Si2N2O [Cmc21], -0.8% biaxial strain in the (001) plane / r2SCAN / electron band mass: 0.46 m_e
BiSbO<sub>2</sub>Te<sub>2</sub> [Cmmm], at 1.5 GPa / r2SCAN / average DOS within approximately ±0.2 eV of the Fermi level: 0.317 states/eV per atom
TiMoSi<sub>2</sub> [Pmm2] / r2SCAN / average DOS within approximately ±0.2 eV of the Fermi level: 0.426 states/eV per atom / mean magnitude of the group velocity on the Fermi surface: 5.637 10⁵ m/s
CrTiCN [R3m], -2% biaxial strain in the (0001) plane / PET-OMat-S (machine-learned potential) (remark: not the ground state) / V/N: 9 A^3/atom